Ru(0001)-(2×2) with 0.25 ML of O in hcp sites, Si atom (bonded to 2 H and 2 N) of intact adsorbed SiH2(NHtBu)2, at a coverage of 0.57/nm²
functional: r2SCAN+rVV10
remark: at best metastable, as a reacted form is lower
shortest Si-H bond distance: 1.48 angstrom
max. Si-H bond distance: 1.59 angstrom
shortest Si-N bond distance: 1.69 angstrom
max. Si-N bond distance: 1.71 angstrom
height z (z = 0 at the top heavy atom of the adsorbate-free surface): 1.9 angstrom